At the PBEsol level, cubic Sr2UNiO6 in Fm-3m (remark: doubtful) shows a hole mass (harmonic mean over directions) of 2.139 m_e.
At the r2SCAN level, trigonal CsInSnF6 in P312 (remark: doubtful) shows a hole mass (harmonic mean over directions) of 3.662 m_e.
At the WC level, B2SbAs in Cm shows a hole mass (harmonic mean over directions) of 0.278 m_e.
At the rVV10 level, monoclinic C10H9BrClNO2 in P21 (at 8 GPa) (remark: doubtful: the cell isn't fully relaxed) shows a hole mass (harmonic mean over directions) of 2.596 m_e.
At the PBEsol level, rhombohedral LaInS2 in R-3m (+1.5% biaxial strain in the (0001) plane) shows a hole mass (harmonic mean over directions) of 0.347 m_e, an energy relative to the unstrained cell of 2.329 meV/atom and a mean in-plane stress, positive in tension of 0.989 GPa.
At the r2SCAN level, Mg3Se2S in Pm (remark: doubtful) shows a hole mass (harmonic mean over directions) of 0.693 m_e.
At the r2SCAN level, BaSn2Te3 in P-3m1 shows a hole mass (harmonic mean over directions) of 0.206 m_e.
According to PBEsol, cubic Ba2SrUO6 in Fm-3m (remark: doubtful) has a hole mass (harmonic mean over directions) of 1.463 m_e.